First-principles data

Formula  System  Theory  Remark  Result
amorphous LaAlO3  one H2 molecule, at one cell's lowest site, centred 2.38 Å from the nearest atom of the undisturbed glass, closest contact H to O 2.18 Å, at rest  r2SCAN+rVV10  a learned potential made the glass; a lower site may be missing  net Bader charge on the molecule -0.02 e; bond length of the molecule 0.762 angstrom; largest atomic displacement u_max (glass atoms only) 0.16 angstrom; glass strain energy 0.06 eV
MgAl2O4 (amorphous)  one N2 molecule, at rest in the lowest-energy site of one cell, centered 2.23 Å from the nearest atom of the pristine glass, shortest contact N–O 2.39 Å  r2SCAN+rVV10  a learned potential made the glass; bonds of the glass change  net Bader charge on the molecule -0.21 e; bond length of the molecule 1.117 angstrom; largest atomic displacement u_max (glass atoms only) 0.62 angstrom; glass strain energy 0.68 eV
GeSe (amorphous)  one N2 molecule, at rest in the lowest-energy site of one cell, centered 2.22 Å from the nearest atom of the pristine glass, shortest contact N–Ge 2.95 Å  r2SCAN+rVV10  a learned potential made the glass; bonds of the glass change  net Bader charge on the molecule -0.11 e; bond length of the molecule 1.116 angstrom; largest atomic displacement u_max (glass atoms only) 1.04 angstrom; glass strain energy 0.32 eV; residual network strain energy once the penetrant is removed 0.09 eV
SnO2 (amorphous)  one H2O molecule, at rest in the lowest-energy site of one cell, centered 1.72 Å from the nearest atom of the pristine glass, shortest contact H–O 1.38 Å  r2SCAN+rVV10  a learned potential made the glass; bonds of the glass change; for the intact gas, which may also react with the glass  net Bader charge on the molecule 0.02 e; maximum bond length in the molecule 1.075 angstrom; largest atomic displacement u_max (glass atoms only) 1.01 angstrom; glass strain energy 1.09 eV; residual network strain energy once the penetrant is removed 0.04 eV
Sc2O3 (amorphous)  one H2 molecule, at one cell's bottleneck, in a ring of 4 Sc and 4 O atoms, centred 1.4 Å from the nearest atom of the undisturbed glass, closest contact H to O 1.59 Å, at the transition state  r2SCAN+rVV10  a learned potential made the glass; bonds of the glass change; for the intact gas, which may also react with the glass; a lower path may be missing  net Bader charge on the molecule -0.07 e; bond length of the molecule 0.787 angstrom; largest atomic displacement u_max (glass atoms only) 0.97 angstrom; glass strain energy 1.14 eV
Y2Si2O7 (amorphous)  one N2 molecule, at one cell's bottleneck, in a ring of 3 Y, 2 Si and 5 O atoms, centred 1.74 Å from the nearest atom of the undisturbed glass, closest contact N to O 2.27 Å, at the transition state  r2SCAN+rVV10  a learned potential made the glass; bonds of the glass change; a lower path may be missing  net Bader charge on the molecule -0.11 e; bond length of the molecule 1.121 angstrom; largest atomic displacement u_max (glass atoms only) 0.72 angstrom; glass strain energy 1.36 eV
As2Se3 (amorphous)  one N2 molecule, at rest in the lowest-energy site of one cell, centered 3.27 Å from the nearest atom of the pristine glass, shortest contact N–Se 3.38 Å  r2SCAN+rVV10  a learned potential made the glass  net Bader charge on the molecule -0.05 e; bond length of the molecule 1.113 angstrom; largest atomic displacement u_max (glass atoms only) 0.34 angstrom; glass strain energy 0.05 eV
non-crystalline SiOₓ of composition x = 1.5 (Si44O66 cell)  one NH3 molecule, at one cell's bottleneck, in a ring of 8 Si and 7 O atoms, centred 1.72 Å from the nearest atom of the undisturbed glass, closest contact H to O 1.90 Å, at the transition state  r2SCAN+rVV10  the glass is a bond-switching model; for the intact gas, which may also react with the glass  net Bader charge on the molecule 0.03 e; maximum bond length in the molecule 1.025 angstrom; largest atomic displacement u_max (glass atoms only) 0.71 angstrom; glass strain energy 2.07 eV